| crystal | space group | system | theory | remark | result | experiment |
|---|---|---|---|---|---|---|
| cubic NbP (niobium phosphide) | Fm-3m | - | LDA | - | density of states within about 0.2 eV of the Fermi level 0.725 states/eV per atom; mean Fermi velocity 6.823 10⁵ m/s | - |
| tetragonal HfNb4N5 | I4/mmm | P = 3 GPa | r²SCAN | - | density of states within about 0.2 eV of the Fermi level 0.348 states/eV per atom | - |
| TiCoCuNi | P4mm | on the lattice of TiCoCuAl | LDA | - | density of states within about 0.2 eV of the Fermi level 1.350 states/eV per atom; spin polarisation near the Fermi level -34.85 %; largest spin moment on one atom 0.952 μB | - |
| tetragonal NiCuAl2 | P4/mmm | (100)-plane biaxial strain: -0.5% | GGA-PBE | - | density of states within about 0.2 eV of the Fermi level 0.227 states/eV per atom; mean Fermi velocity 9.277 10⁵ m/s; energy relative to the unstrained cell 0.308 meV/atom; mean in-plane stress, positive in tension -0.662 GPa | - |
| TiCo | R-3m | - | WC | - | density of states within about 0.2 eV of the Fermi level 1.061 states/eV per atom; mean Fermi velocity 3.614 10⁵ m/s | - |
| In2S2Se | P-3m1 | - | RPBE | - | density of states within about 0.2 eV of the Fermi level 0.329 states/eV per atom | - |
| WReS4 | P-6m2 | - | rev-vdW-DF2 | - | density of states within about 0.2 eV of the Fermi level 0.626 states/eV per atom | - |
| cubic Ag2NiSn | Fm-3m | P = 12 GPa | GGA-PBE | - | density of states within about 0.2 eV of the Fermi level 0.428 states/eV per atom; mean Fermi velocity 7.623 10⁵ m/s | - |
| hexagonal Ca3TiCAs2 | P-6m2 | - | r²SCAN | not the ground state | density of states within about 0.2 eV of the Fermi level 0.506 states/eV per atom; spin polarisation near the Fermi level 13.02 %; largest spin moment on one atom 0.629 μB | - |
| rhombohedral NaSn2As2 | R-3m | -1.2% uniaxial deformation along [1-100] | r²SCAN | - | density of states within about 0.2 eV of the Fermi level 0.279 states/eV per atom | - |
| hexagonal Cd3Y2Al3 | P-6m2 | using the Cd3Y2In3 cell parameters | GGA-PBEsol | - | density of states within about 0.2 eV of the Fermi level 0.595 states/eV per atom | - |
| orthorhombic ZrTa2TiSi4 | Pmm2 | +1.5% [010] uniaxial strain, lateral dimensions fixed | GGA-PBE | - | density of states within about 0.2 eV of the Fermi level 0.549 states/eV per atom; energy relative to the unstrained cell 2.660 meV/atom; uniaxial stress, positive in tension 3.523 GPa | - |
| monoclinic Co2InSb | P21 | - | r²SCAN | doubtful: the average over energy may be far from the value at the Fermi level itself, and can even change the other way | density of states within about 0.2 eV of the Fermi level 0.550 states/eV per atom | - |
| tetragonal Fe2Co2PtNi3 | P4mm | -3% uniaxial deformation along [001] | GGA-PBEsol | - | density of states within about 0.2 eV of the Fermi level 0.752 states/eV per atom; spin polarisation near the Fermi level -52.91 %; largest spin moment on one atom 2.881 μB | - |
| trigonal RuCo2Si6 | P-3m1 | - | LDA | - | density of states within about 0.2 eV of the Fermi level 0.344 states/eV per atom | - |
| rhombohedral TiTaC2 | R-3m | +2% uniaxial deformation along [0001] | WC | - | density of states within about 0.2 eV of the Fermi level 0.301 states/eV per atom; mean Fermi velocity 6.773 10⁵ m/s | - |
| monoclinic HfTi2IrSi4 | Pm | (001)-plane biaxial strain: +1.2% | GGA-PBE | - | density of states within about 0.2 eV of the Fermi level 0.503 states/eV per atom; energy relative to the unstrained cell 2.775 meV/atom; mean in-plane stress, positive in tension 2.502 GPa | - |
| rhombohedral Sr2Hg4TlIn | R-3m | -3.6% [0001] uniaxial strain, lateral dimensions fixed | GGA-PBEsol | - | density of states within about 0.2 eV of the Fermi level 0.437 states/eV per atom; energy relative to the unstrained cell 7.466 meV/atom; uniaxial stress, positive in tension -2.810 GPa | - |
| CuSbTe2 | R3m | at 4 GPa | LDA | - | density of states within about 0.2 eV of the Fermi level 0.552 states/eV per atom; mean Fermi velocity 6.652 10⁵ m/s | - |
| tetragonal NdPd2Si2 | I4/mmm | (001)-plane biaxial strain: +1.6% | WC | - | density of states within about 0.2 eV of the Fermi level 3.369 states/eV per atom; spin polarisation near the Fermi level 82.27 %; largest spin moment on one atom 3.197 μB | - |
| monoclinic PdNi3Ge4 | Pm | -0.75% uniaxial deformation along [001] | GGA-PBEsol | - | density of states within about 0.2 eV of the Fermi level 0.291 states/eV per atom; energy relative to the unstrained cell 0.334 meV/atom; uniaxial stress, positive in tension -0.924 GPa | - |
| monoclinic CoAu2Cu3 | P2/m | +1% biaxial strain in (001), no Poisson relaxation | GGA-PBE | - | density of states within about 0.2 eV of the Fermi level 0.621 states/eV per atom; spin polarisation near the Fermi level -53.16 %; largest spin moment on one atom 1.675 μB; mean in-plane stress, positive in tension 3.224 GPa | - |
| rhombohedral RuCo3Si4 | R3 | -0.5% uniaxial deformation along [1-100] | GGA-PBEsol | - | density of states within about 0.2 eV of the Fermi level 0.600 states/eV per atom; spin polarisation near the Fermi level -36.20 %; largest spin moment on one atom 0.249 μB; energy relative to the unstrained cell 0.250 meV/atom; uniaxial stress, positive in tension -1.459 GPa | - |
| cubic Fe4N (tetrairon nitride) | P-43m | - | GGA-PBE | - | density of states within about 0.2 eV of the Fermi level 1.177 states/eV per atom; spin polarisation near the Fermi level -58.64 %; largest spin moment on one atom 1.795 μB | Fe4N (Pm-3m): ordered moment = 2 μB (for Fe, face-centre site next to N, approximate) |
| RuFeCTe | - | nanosheet | GGA-PBE | - | density of states within about 0.2 eV of the Fermi level 0.805 states/eV per atom; spin polarisation near the Fermi level -23.76 %; largest spin moment on one atom 1.242 μB | - |
| NbWCrSi6 | I4mm | - | GGA-PBEsol | - | density of states within about 0.2 eV of the Fermi level 0.245 states/eV per atom | - |
| ZrSi | F-43m | at 12 GPa | GGA-PBEsol | doubtful: the average over energy may be far from the value at the Fermi level itself, and can even change the other way | density of states within about 0.2 eV of the Fermi level 0.661 states/eV per atom | - |
| orthorhombic Si3C2Ge | Imm2 | (001)-plane biaxial strain: -2% | r²SCAN | - | density of states within about 0.2 eV of the Fermi level 0.114 states/eV per atom; mean in-plane stress, positive in tension -6.087 GPa | - |
| monoclinic PtNiGeSi | Pm | +1.5% [010] uniaxial strain, lateral dimensions fixed | LDA | - | density of states within about 0.2 eV of the Fermi level 0.329 states/eV per atom | - |
| cubic Mn3RhN | Pm-3m | +3.6% biaxial strain in (001), no Poisson relaxation | GGA-PBEsol | doubtful | density of states within about 0.2 eV of the Fermi level 1.445 states/eV per atom; energy relative to the unstrained cell 56.86 meV/atom; mean in-plane stress, positive in tension 22.96 GPa | - |
| rutile tantalum dioxide | - | P = 6 GPa | r²SCAN | - | density of states within about 0.2 eV of the Fermi level 0.364 states/eV per atom | - |
| Ge9Sn | Imm2 | - | r²SCAN | doubtful | density of states within about 0.2 eV of the Fermi level 0.008 states/eV per atom | - |